PdNi2 [I4/mmm] was studied in MACE-MPA-0 (machine-learned potential), where its elastic constant C44 equals 115.5 GPa, its Poisson's ratio (Hill average) equals 0.312, its longitudinal speed of sound in a polycrystal equals 5.476 km/s, its transverse speed of sound in a polycrystal equals 2.864 km/s and its elastic Debye temperature equals 410.8 K. Within HSE06, a (11-20) slab of Cd3SSeTe [P3m1] (slab thickness = 4.4 Å) is found to have an ionization energy of 6.3 eV. A nanosheet of 3R-molybdenum diselenide [R3m] (2 monolayers) was studied in r2SCAN+rVV10 (remark: doubtful), where its ionization energy equals 5.3 eV. Within r2SCAN, ScInN2 [P4/mmm] is found to have a lowest optical phonon at the zone centre (negative if imaginary) of 159.2 cm⁻¹.